With rev-vdW-DF2//r²SCAN+rVV10, we obtain for the etch step (*NH)(*O)2SiF + HF(g) + H2O(g) → (*NH)(*O)SiF2 + *OH + H2O(g) (HF breaking the Si-O back bond, with H2O as the proton's relay; NH in place of one of the site's O neighbours) on (101) surface of α-cristobalite SiO2 with a single-silanol density of 4.9 nm⁻² (1.63 nm² cell) (remark: not checked against measurements; a better way to the gas may need less) a desorption energy E_des of the volatile product of 0.67 eV.